Calculated properties

| formula | system | functional | remark | core-level Co 2p3/2 binding energy (from the Fermi level, calibrated to one measured line) [eV] |
|---|---|---|---|---|
| bare Co(0001) | surface Co atom (bonded to H and 9 Co, and to O of the adsorbate; 0.1 Å above the adsorbate-free surface's top heavy atom) beside the adsorbed product of the step OMe* → H2C=O* + H* (earlier: OMe is adsorbed alone), coverage 1.19 per nm² | RPBE ΔSCF on r²SCAN+rVV10 geometries | its calibration, in a metal, may not carry over; the product may have lower forms; about the mean of a spin-split line | 778.14 |